Calculated properties

VCa2O3 in No. 12
functional: r²SCAN+U
K0: 135 GPa